Simulation summary

With HSE06+D3, we obtain for CdInGaSnP4 in I-4 a total magnetic moment per atom of 0.00 μB per atom.
With DFT-r2SCAN, we obtain for MnCu in P4/nmm a total magnetic moment per atom of 0.00 μB per atom.